First-principles data

At the r²SCAN+rVV10 level, tetragonal (P42/nmc) HfO2 with Bi on 12.5% of the cation sites and compensating vacancies on 3.12% of the O sites (stress-free, one quasi-random Hf28Bi4O62 cell) (remark: the tetragonal cell is distorted, and is tetragonal only on average) shows a mean Born effective charge of Bi of 4.58 e, a mean Born effective charge of Hf of 5.28 e and a mean Born effective charge of O of -2.68 e.